| Formula | Symmetry | System | Method | Remark | Result | observed |
|---|---|---|---|---|---|---|
| Ca2PdZn7 | P-4m2 | neutral Zn vacancy (site 5 of 5), 30-atom cell | r²SCAN+SOC | - | mean density of states in a window of roughly ±0.4 eV centred on E_F 0.381 states/eV per atom | - |
| hexagonal Al6RuSi2 | P-62m | - | PBEsol | - | cell volume per atom 15.7 Å3/atom | - |
| triclinic Al2W3NbN6 | P1 | - | r2SCAN | - | mean density of states in a window of roughly ±0.4 eV centred on E_F 0.378 states/eV per atom | - |
| cinnabar-type HgSe | - | Bi_Hg defect, 1-in-12 replacement | HSE06 | - | theoretical maximum bandgap in the neighbourhood of the Fermi energy 0.928 eV; theoretical HOMO-LUMO gap 0.000 eV | undoped HgSe (F-43m): band gap = 0.0 eV (zero-gap material) |
| cubic ZnMo3 | Pm-3n | W_Mo defect, 1-in-24 replacement | HSE06 | - | mean density of states in a window of roughly ±0.4 eV centred on E_F 0.515 states/eV per atom | - |
| cubic SnW3 | Pm-3n | - | r2SCAN | - | unit cell dimension a 5.117 Å; D_calc 16.61 g/cc; mean nearest-neighbor separation 2.634 Å; mean interatomic distance between tungsten and its 14 nearest neighbouring atoms 2.974 Å | - |
| hexagonal Ga3PdNi2Mg3 | P-6 | - | SevenNet-0 (machine-learned potential) | doubtful: it relaxed to a cell whose proportions differ from the given one's by over 8% | bulk modulus 86 GPa | - |
| (1 1 0)-oriented monoclinic Sr2P2O7 surface | C2/m | film thickness 17.0 Å | HSE06 | - | electron affinity (EA) 0.90 eV | - |